{"compound": "ordered YTe0.25Se0.75", "space_group": "P63/mmc, #194", "method": "DFT (r2SCAN)", "rms Fermi velocity [10⁵ m/s]": 4.20, "plasma frequency ω_p along a [eV]": 2.95, "plasma energy along the b direction [eV]": 2.95, "plasma frequency ω_p along c [eV]": 1.93}
{"compound": "Al3Ni4Ta", "space_group": "R-3m, #166", "method": "DFT (r2SCAN)", "rms Fermi velocity [10⁵ m/s]": 3.33, "plasma frequency ω_p along a [eV]": 3.53, "plasma energy along the b direction [eV]": 3.53, "plasma frequency ω_p along c [eV]": 3.62}
{"compound": "Bi2Ti3", "space_group": "P4/nmm, #129", "method": "DFT (r2SCAN)", "rms Fermi velocity [10⁵ m/s]": 3.35, "plasma frequency ω_p along a [eV]": 2.63, "plasma energy along the b direction [eV]": 2.63, "plasma frequency ω_p along c [eV]": 0.52}
{"compound": "Cu4CsSe3", "space_group": "P4/mmm, #123", "method": "DFT (r2SCAN)", "rms Fermi velocity [10⁵ m/s]": 2.80, "plasma frequency ω_p along a [eV]": 2.49, "plasma energy along the b direction [eV]": 2.49, "plasma frequency ω_p along c [eV]": 0.89}